Simulation summary

At the hybrid DFT (HSE06) level, monoclinic Zn₃Mg₃S₂Te₂Se₂ (Cm) shows a formation energy referenced to the Cm phases of Mg₃Zn₃S₂Te₄ and Mg₃Zn₃S₂Se₄ of 25.20 meV/atom.